DFT results

## cubic BaWF6 (Fm-3m), +2% [001] uniaxial strain, lateral dimensions fixed
DFT (PBEsol) results
remark: doubtful: the average over energy may be far from the value at the Fermi level itself, and can even change the other way
average DOS within approximately ±0.2 eV of the Fermi level: 1.933 states/eV per atom

## orthorhombic Hf2Nb2CN (Cmmm)
DFT (r2SCAN) results
average DOS within approximately ±0.2 eV of the Fermi level: 0.454 states/eV per atom
isotropically averaged Drude plasma energy: 4.226 eV
orientation-averaged ρλ product: 13.93 10⁻¹⁶ Ω m²

## orthorhombic RuPdCuGa (Pmmm)
DFT (r2SCAN) results
average DOS within approximately ±0.2 eV of the Fermi level: 0.759 states/eV per atom
Fermi-surface average of v_F: 3.074 10⁵ m/s
isotropically averaged Drude plasma energy: 4.578 eV
orientation-averaged ρλ product: 9.698 10⁻¹⁶ Ω m²

## tetragonal HfZrRu2Sb2 (P-4m2), +1.2% [110] uniaxial strain
vdW-DF3-opt1 results
average DOS within approximately ±0.2 eV of the Fermi level: 1.319 states/eV per atom
total energy per atom referenced to zero strain: 1.278 meV per atom
applied uniaxial stress (σ > 0 for tension): 1.739 GPa